Simulation summary

| formula | system | functional | remark | residual broken-bond count in the slab |
|---|---|---|---|---|
| C(0001) (graphite) | one impact of a neutral 5 eV Ar atom, incident at 45° from the normal, on a line that passes 1.42 Å from C at the top and 0.43 Å from C at the top, slab at 0 K | r²SCAN molecular dynamics | not checked against measurements; one trajectory, not a mean | 0.00 |